Computed values

formula, symmetry, case, functional, work function φ [eV]
Sn2AsTe, R-3m, (21-34) surface, r2SCAN+rVV10, 4.53
ZrTi2 (401), "C2/m, no. 12", -, DFT-r2SCAN, 3.82
YB2C2 (116), "I4/mcm, no. 140", -, DFT-r2SCAN, 2.88
titanium trialuminide (114), "I4/mmm, no. 139", -, DFT-r2SCAN, 4.27
Sr3Ir (041), "Cmcm, no. 63", -, r2SCAN+rVV10, 2.79
PdGa2 (110), "Fm-3m, no. 225", -, DFT-r2SCAN, 4.57
Gd2RhIrB4 (111), "P21/m, no. 11", -, r2SCAN+rVV10, 3.49
ZrTa2S6 (0001), "P-31m, no. 162", -, r2SCAN+rVV10, 5.29
HoScGa, Pnma, (210) surface, DFT-r2SCAN, 3.80
LiAlSi, F-43m, (110) surface, DFT-r2SCAN, 4.45
NaTa3Ir3CuSn2Sb2 (11-20), "R3m, no. 160", -, DFT-r2SCAN, 4.26
L12 Mg3In (110), "Pm-3m, no. 221", -, DFT-r2SCAN, 3.76
ErHgSn (10-14), "P63/mmc, no. 194", -, DFT-r2SCAN, 4.28
RhSbAs, P21/c, (100) surface, DFT-r2SCAN, 4.86
orthorhombic Ti3Sn (001), -, -, DFT-r2SCAN, 4.15
RbBa3O2, Cmcm, (110) surface, DFT-r2SCAN, 2.12